Calculated properties

According to r2SCAN+rVV10, AgGaTe<sub>2</sub> (space group P2<sub>1</sub>/c, No. 14) has an electron occupation of the 4d subshell per silver atom of 9.9, an occupied Ag 4d band centre relative to the VBM of -3.96 eV, an electron occupation of the 4s subshell per gallium atom of 1.2, an occupied Ga 4s band centre relative to the VBM of -7.05 eV, an electron occupation of the 4p subshell per gallium atom of 1.9 and an electron occupation of the 5s subshell per tellurium atom of 1.7.
At the r2SCAN+rVV10 level, C9H11Br2NO2 (space group P-1) shows an electron occupation of the 2p subshell per nitrogen atom of 3.5, an occupied N 2p band centre relative to the VBM of -4.06 eV, an electron occupation of the 4p subshell per bromine atom of 5.0 and an occupied Br 4p band centre relative to the VBM of -2.32 eV.
At the r2SCAN+U level, PaPuO<sub>4</sub> (space group I4<sub>1</sub>/amd, No. 141) shows an electron occupation of the 6d subshell per protactinium atom of 1.5, an occupied Pa 6d band centre relative to the VBM of -5.74 eV, an electron occupation of the 5f subshell per protactinium atom of 1.5, an occupied Pa 5f band centre relative to the VBM of -4.06 eV, an electron occupation of the 6d subshell per plutonium atom of 1.1 and an occupied Pu 6d band centre relative to the VBM of -5.20 eV.
According to r2SCAN+rVV10, C<sub>26</sub>H<sub>26</sub>N<sub>2</sub>S<sub>4</sub> (space group P1, No. 1) has an electron occupation of the 3p subshell per sulfur atom of 3.8 and an occupied S 3p band centre relative to the VBM of -5.23 eV.
At the r2SCAN level, YPd<sub>2</sub>In<sub>2</sub> (space group P2<sub>1</sub>/m, No. 11) shows an electron occupation of the 4d subshell per yttrium atom of 1.9, a barycentre of the filled part of the Y 4d band referenced to the Fermi energy of -2.53 eV, an electron occupation of the 4d subshell per palladium atom of 9.3, a barycentre of the filled part of the Pd 4d band referenced to the Fermi energy of -3.22 eV, an electron occupation of the 5s subshell per indium atom of 1.1 and a barycentre of the filled part of the In 5s band referenced to the Fermi energy of -5.90 eV.
At the r2SCAN level, Ca<sub>2</sub>YRh<sub>4</sub>Sb<sub>3</sub> (space group P-4m2, No. 115) shows an electron occupation of the 5p subshell per antimony atom of 3.6 and a barycentre of the filled part of the Sb 5p band referenced to the Fermi energy of -3.76 eV.
According to r2SCAN+rVV10, C<sub>24</sub>H<sub>24</sub>Cu<sub>2</sub>N<sub>6</sub>O<sub>12</sub> (space group P-1, No. 2) has an electron occupation of the 2p subshell per carbon atom of 2.7, an occupied C 2p band centre relative to the VBM of -5.20 eV, an electron occupation of the 2p subshell per oxygen atom of 4.7 and an occupied O 2p band centre relative to the VBM of -3.62 eV.
At the r2SCAN+U level, KCeP<sub>4</sub>O<sub>12</sub> (space group P2<sub>1</sub>/c, No. 14) shows an electron occupation of the 3p subshell per phosphorus atom of 1.0, an occupied P 3p band centre relative to the VBM of -7.58 eV, an electron occupation of the 2p subshell per oxygen atom of 4.8 and an occupied O 2p band centre relative to the VBM of -5.23 eV.
At the r2SCAN level, MgPdIn4 (space group Cmcm) shows an electron occupation of the 4d subshell per palladium atom of 9.4, a barycentre of the filled part of the Pd 4d band referenced to the Fermi energy of -3.59 eV, an electron occupation of the 5s subshell per indium atom of 1.1, a barycentre of the filled part of the In 5s band referenced to the Fermi energy of -5.61 eV, an electron occupation of the 5p subshell per indium atom of 2.2 and a barycentre of the filled part of the In 5p band referenced to the Fermi energy of -3.36 eV.
According to r2SCAN, Hf<sub>2</sub>InP (space group R3m, No. 160) has an electron occupation of the 3p subshell per phosphorus atom of 3.6 and a barycentre of the filled part of the P 3p band referenced to the Fermi energy of -4.53 eV.
At the r2SCAN level, LuBiO<sub>3</sub> (space group R3c, No. 161) shows an electron occupation of the 6p subshell per bismuth atom of 1.4, an occupied Bi 6p band centre relative to the VBM of -3.36 eV, an electron occupation of the 2p subshell per oxygen atom of 5.0 and an occupied O 2p band centre relative to the VBM of -2.18 eV.
According to r2SCAN+rVV10, LaMgSnBi (space group Pmmm, No. 47) has an electron occupation of the 5d subshell per lanthanum atom of 2.5, a barycentre of the filled part of the La 5d band referenced to the Fermi energy of -2.44 eV, an electron occupation of the 4f subshell per lanthanum atom of 0.2, a barycentre of the filled part of the La 4f band referenced to the Fermi energy of -1.17 eV, an electron occupation of the 5s subshell per tin atom of 1.6 and a barycentre of the filled part of the Sn 5s band referenced to the Fermi energy of -7.17 eV.
At the r2SCAN+rVV10 level, Fr<sub>2</sub>TeS<sub>2</sub> (space group Cmc2<sub>1</sub>, No. 36) shows an electron occupation of the 5s subshell per tellurium atom of 1.8, an occupied Te 5s band centre relative to the VBM of -11.21 eV, an electron occupation of the 5p subshell per tellurium atom of 3.9, an electron occupation of the 3p subshell per sulfur atom of 4.9 and an occupied S 3p band centre relative to the VBM of -2.01 eV.
At the r2SCAN level, BaMg2RuGa (space group P4/mmm) shows an electron occupation of the 5p subshell per barium atom of 6.0, a barycentre of the filled part of the Ba 5p band referenced to the Fermi energy of -14.05 eV, an electron occupation of the 4d subshell per ruthenium atom of 8.1, a barycentre of the filled part of the Ru 4d band referenced to the Fermi energy of -1.64 eV, an electron occupation of the 4s subshell per gallium atom of 1.5 and a barycentre of the filled part of the Ga 4s band referenced to the Fermi energy of -5.74 eV.
According to r2SCAN, Sc<sub>2</sub>NiRh (space group P4/mmm, No. 123) has an electron occupation of the 3d subshell per scandium atom of 1.9, a barycentre of the filled part of the Sc 3d band referenced to the Fermi energy of -2.45 eV, an electron occupation of the 3d subshell per nickel atom of 8.9, a barycentre of the filled part of the Ni 3d band referenced to the Fermi energy of -2.03 eV, an electron occupation of the 4d subshell per rhodium atom of 8.4 and a barycentre of the filled part of the Rh 4d band referenced to the Fermi energy of -2.99 eV.
At the r2SCAN level, Sr4Au (space group Pm-3m) shows an electron occupation of the 5d subshell per gold atom of 9.9 and a barycentre of the filled part of the Au 5d band referenced to the Fermi energy of -5.08 eV.